Calculated properties

PtI2 in Pnnm, temperature: 300, doping: 18 by a relaxation time of 10 fs in r2SCAN → n-type PF_max (300 K, τ = 10 fs) 63.0 μW/(cm K²), power factor S²σ at optimal hole doping at 300 K for a relaxation time of 10 fs 27.7 μW/(cm K²)